DFT results

DFT-HSE06 predicts that NbAl₃O₇ (space group Cmcm, no. 63) has a formation energy per atom of -2.69 eV per atom.

HSE06+D3(BJ) predicts that ordered As₀.₅P₁.₅Bi (space group Cm, no. 8) has a formation energy per atom of 0.15 eV per atom.

N12 predicts that CuSbTe (space group Pmn21) has a formation energy per atom of 0.01 eV per atom.

TASK gives WSi₂ (space group Fddd, no. 70) an electronic density of states near the Fermi level (within about 0.4 eV) of 0.237 states/eV per atom.

r2SCAN+rVV10 gives NiPSe (space group Pmn2₁, no. 31) a volume of 15.7 A^3/atom.

DFT-HSE06 gives TiLa₂MgO₆ (space group C2/m, no. 12) (under uniaxial strain of -1.2% in the [001] direction) a calculated band gap of 5.04 eV.

r2SCAN0+SOC predicts that PbGe₂Si₅ (space group Pmm2, no. 25) has a calculated band gap of 0.98 eV.

WC predicts that BiTlMg (space group F-43m, no. 216) (remark: without LO-TO splitting) has a highest phonon wavenumber at q = 0 (without LO–TO splitting) of 191 1/cm.